Within optB88-vdW//rev-vdW-DF2, the reaction Rh(cod)(Cp)* + O* → Rh(cyclo[CH2CH2CHCHCH2CHCHCH])(Cp)* + OH* on Rh(100) (cod: 1,5-cyclooctadiene) (remark: this method puts whole depositions too far uphill; an adsorbate's ring lies on the surface, and has nearly left its metal) is found to have a reaction energy (each species adsorbed separately) of -1.63 eV.

The reaction O-H* + O-InMe2* → (O)2InMe* + CH4 (later ligand exchange; following O-H* + InMe3 → O-InMe2* + CH4; the grafted In is bonded to one O and one OH of the surface) on dimerized silicon (100)-(2×1) whose dimers each carry one hydrogen atom and one OH group, the latter always on the same side of the row (in-plane supercell area of 1.18 nm²) was studied in HSE06-D3(BJ)//r2SCAN+rVV10 with a CCSD(T) cluster correction (remark: not checked against measurements), where its reaction energy (to the separated products) equals 0.04 eV, its reaction energy (to the adsorbed products, before desorption) equals -0.17 eV and its desorption energy of the gaseous product equals 0.21 eV.

The reaction O-H* + O-SiH2(NEt2)* → (O)2SiH2* + HNEt2 (later ligand exchange; following O-H* + SiH2(NEt2)2 → O-SiH2(NEt2)* + HNEt2; the grafted Si is bonded to one O of the surface) on hydroxylated monoclinic-phase HfO2(-111) at 2.3 terminal plus 2.3 bridging OH per nm² (in-plane supercell area of 1.31 nm²) was studied in r2SCAN+rVV10 (remark: not checked against measurements; other bonds change too), where its reaction energy (to the separated products) equals 1.29 eV, its reaction energy (to the adsorbed products, before desorption) equals 0.51 eV and its desorption energy of the gaseous product equals 0.78 eV.

Within r2SCAN+rVV10, the reaction Ga-O + NH3 → Ga-NH2 + H-O of one molecule with one Ga-O bond in amorphous Ga2O3 (lowest found in a search over such bonds) (remark: this method missed its lab check on reaction energies; a learned potential made the glass; the search is unsure in glasses with a metal; the attacked bond doesn't fully break; includes a lasting rearrangement of the glass) is found to have a reaction energy (from the free gas and the empty glass, negative if favourable) of -1.18 eV.

Within rev-vdW-DF2//r2SCAN+rVV10, the reaction O-H* + O-AlEt2* → (O)2AlEt* + C2H6 (later ligand exchange; following O-H* + AlEt3 → O-AlEt2* + C2H6; the grafted Al is bonded to one O and one OH of the surface) on a-Ta2O5 with 4.7 OH/nm² (A = 1.27 nm² per surface cell) (remark: not checked against measurements; one patch of a glass that a learned potential made) is found to have a reaction energy (to the separated products) of -0.38 eV, a reaction energy (to the separated products, at the best site found) of -0.84 eV, a reaction energy (to the adsorbed products, before desorption) of -0.67 eV and a desorption energy of the gaseous product of 0.29 eV.

Within rev-vdW-DF2//r2SCAN+rVV10, the reaction SiH2CH3* + H* → SiH2* + CH4(g) (elimination from an adsorbed fragment; the group's CH3 leaves with the other site's H) at neighbouring atoms of two dimers in one row (Ge-SiH2CH3 and Ge-H) on otherwise H-saturated Ge(001)(2×1) (A = 2.56 nm² per surface cell) (remark: not checked against measurements; a state with two lone dangling bonds may have a lower, spin-polarized form; its electronic state is in doubt; other bonds change too; the path's product lies well above the lowest) is found to have a reaction energy (to the separated products) of 1.25 eV and a desorption energy of the gaseous product of 0.32 eV.

SiH2I2* → SiH2I* + I* on Cl-precovered, Si-terminated TaSi2(10-12) (9.2 Cl/nm²) (in-plane cell area 1.53 nm²) was studied in r2SCAN+rVV10//rev-vdW-DF2 (remark: not checked against measurements; the surface itself rearranges; the layer rearranges into a lower form than its reference; it may split as it lands; the layer rearranges into a higher form than its reference, and a lower one may exist; the layer has a lower arrangement that the search missed; may include a further rebuilding of the surface; the layer is metastable), where its reaction energy (each species adsorbed separately) equals 1.48 eV.

the reaction Al(C2H5)(dmap)* → Al(dmap)* + C2H5* on Al-terminated NiAl(100) (dmap: 1-dimethylamino-2-propoxide) was studied in r2SCAN+rVV10//rev-vdW-DF2 (remark: this method puts whole depositions too far uphill), where its reaction energy (each species adsorbed separately) equals -0.29 eV.